Computed values

Q: What does r2SCAN meta-GGA give for Al-terminated D022 Al3Nb(101) with a flat, clean surface (cut with its top layer 0.88 Å above the next (Al) layer, termination variant 1, primitive surface cell)?
A: The top interlayer relaxation Δd_12 (negative = contraction) is -14.2 %.

Task: estimate the LAK on r²SCAN geometries result for an In atom (neighbours O at 2.09, 2.10, 2.13, 2.14 and 2.15 Å; nearest metal Ga at 3.30 Å; 5.22 Å from the defect) at an O vacancy (charge +1; the missing O was bonded to 1 In, 1 Ga and 2 Zn; nearest metals Zn at 2.1 Å, Zn at 2.1 Å, In at 2.5 Å, Ga at 2.9 Å and Ga at 3.2 Å) in amorphous oxide with a metal composition of In:Ga:Zn = 3:1:2 (remark: not checked against measurements; a learned potential made the glass; it may ionize in a larger cell; the isotropic part lacks core polarization; this form is never the stable one in HSE06).
Answer: isotropic hyperfine interaction with the indium-115 nucleus 164 MHz, smallest-magnitude principal value of the ¹¹⁵In hyperfine tensor 162 MHz, ¹¹⁵In hyperfine coupling tensor principal component (intermediate in magnitude) 163 MHz and principal hyperfine parameter A_ii of ¹¹⁵In (largest in magnitude) 168 MHz

Q: What does optB88-vdW//r²SCAN+rVV10 give for an inhibitor layer of butanoic acid (bound by nPrCOOH → C4H7O* + O* + ½ H2) on bare W(110) (1.48 nm² cell) (remark: r2SCAN+rVV10 missed its lab check on layers' densities and losses; the first product reacted further)?
A: The reaction energy per added molecule from 4 to 4.7 per nm² is -1.81 eV.

Task: estimate the RPBE//rev-vdW-DF2 result for the decomposition of chemisorbed or physisorbed CHNH to surface-bound HCN and H on Si/Ti-terminated Ti5Si3(0001) (remark: not checked against measurements; its magnetic state may differ from rev-vdW-DF2's; the program warned about an electronic state).
Answer: reaction energy relative to isolated adsorbed species, without coadsorbate interactions -1.61 eV